crystal  space group  system  functional  DOS within ~0.4 eV of E_F [states/eV per atom]
B2 PdAl  -  mercury substitutional on aluminum (HgAl), 1 out of 16  mBEEF  0.310
Sc2RuAgC  P4/mmm, No. 123  boron substitutional on carbon (BC), 1 out of 6  DFT (r2SCAN)  0.527
HfTa3V8  P3m1, No. 156  bismuth substitutional on tantalum (Bi(Ta)) (next to 4 Ta and 12 V), 16.7% Bi substitution  r2SCAN+D3(BJ)  1.129
Nb5Ru6Pt  Immm, No. 71  -  r2SCAN+SOC  0.674